crystal & symmetry & theory & atomic volume [Å³ per atom] \\
\hline
intermetallic Lu$_{3}$Ir$_{3}$Ga$_{8}$ & Immm, orthorhombic & DFT (r2SCAN) & 17.4 \\